First-principles data

Compound & Symmetry & Case & Functional & Remark & Result \\
\hline
MgO(111) (hydroxylated, bridging OH: 13.1 nm⁻²) & - & Mg atom (in HMgO; bonded to O, and to 3 O of the surface) of the adsorbed product of the step O-Mg(C5H5)* + H2O → O-Mg(OH)* + CpH (earlier: MgCp2 binds at O-H and loses Cp as CpH), coverage 1.09 per nm² & r²SCAN ΔSCF on r²SCAN+rVV10 geometries & not checked against measurements; the product may have lower forms & core-level Mg 2p3/2 binding-energy shift (relative to Mg bonded to 10 C in gaseous MgCp2) -4.29 eV; initial-state part of the Mg 2p3/2 shift (relative to Mg bonded to 10 C in gaseous MgCp2) -3.98 eV; final-state (screening) part of the Mg 2p3/2 shift (relative to Mg bonded to 10 C in gaseous MgCp2) -0.31 eV \\
Cu & Fm-3m & Ru-P pair (Ru on Cu's site and P on Cu's site), 108-site supercell, 2.33 Å apart, on lattice sites 2.53 Å apart, sharing 4 host neighbours & r²SCAN & - & nearest P–Cu separation 2.50 angstrom; displacement of P from the ideal lattice site 0.07 angstrom \\
clean (100) surface of silicon with p(2×2) ordering of buckled dimers & - & C atom (bonded to 3 H and C; one of 2 alike) of intact adsorbed acetylacetone (enol), coverage 0.85 per nm² & r²SCAN+rVV10 & at best metastable, as a reacted form is lower & bond length d(C-H) 1.09 angstrom; carbon–carbon bond length 1.52 angstrom; vertical offset Δz from the highest non-H atom of the pre-adsorption surface 2.0 angstrom \\
pair of neutral Sc and Ti atoms in vacuum & - & lowest electronic state found, classical scattering by the repulsive part of the potential, by centre-of-mass energy & scalar-relativistic ωB97M-V & not checked against measurements & diffusion cross section at 100 eV 3.21 Å²; diffusion cross section at 300 eV 1.88 Å²; diffusion cross section at 1000 eV 0.969 Å²; diffusion cross section at 3000 eV 0.452 Å² \\
gas-phase electron-impact dissociative ionization Mo(C$_{2}$H$_{4}$)(CO) + e⁻ → C$_{2}$H$_{4}$⁺ + Mo(CO) + 2e⁻ & - & - & CCSD(T)//ωB97X-D3(BJ) & not checked against measurements; a ground state's spin is unsure & 0 K thermochemical threshold energy 12.00 eV \\
CH$_{2}$NH/Mo(111) & - & - & detailed balance with unit sticking on RPBE//rev-vdW-DF2 & the same calculation in rev-vdW-DF2 missed its lab check on binding energies & log₁₀ of the desorption rate coefficient in s⁻¹ at 200 °C 0.8; log₁₀ of the desorption rate coefficient in s⁻¹ at 300 °C 3.7; log₁₀ of the desorption rate coefficient in s⁻¹ at 400 °C 5.7 \\
GaAs & - & As antisite on the Ga site (As$_\text{Ga}$), net spin 1 μB at charge +1 and 0 μB at charge 0 & r²SCAN & this level is far from its measurements; such values missed their lab check & Franck–Condon shift d$_{FC}$ in charge state +1, from the geometry of charge state 0 0.11 eV; Huang–Rhys factor on the q = +1 potential energy surface, starting from the q = 0 structure 5.5; effective phonon energy ħΩ in charge state +1, along the +1/0 configuration coordinate 18 meV; Franck–Condon shift d$_{FC}$ in charge state 0, from the geometry of charge state +1 0.11 eV; Huang–Rhys factor on the q = 0 potential energy surface, starting from the q = +1 structure 5.5; effective phonon energy ħΩ in charge state 0, along the +1/0 configuration coordinate 18 meV \\
a-Ta$_{2}$O$_{5}$ with a surface OH coverage of 4.7 per nm² & - & reaction [C4H9O3P]H* + MoCl5 → [C4H9O3P]MoCl4* + HCl at a full inhibitor layer of butylphosphonic acid (bound by BuPO3H2 + OH* → PC4H10O3* + H2O; 4.7 per nm²), less one molecule per cell,, 1.27 nm² cell, gas at 10 Pa & transition-state theory on r²SCAN+rVV10 & not checked against measurements; a chelated product may be lower; from a constrained structure, not a true saddle; one patch of a glass that a learned potential made; the products lie above the transition state; the reference layer relaxed to a lower form; the separated products may be too high; the slab has a lower form; with estimated vibrations & log10 of the net rate per site in s⁻¹ at 250 °C, ignoring competing reactions 4.1; log10 of the net rate per site in s⁻¹ at 400 °C, ignoring competing reactions 3.8; log10 of the net rate per site in s⁻¹ at 550 °C, ignoring competing reactions 3.4 \\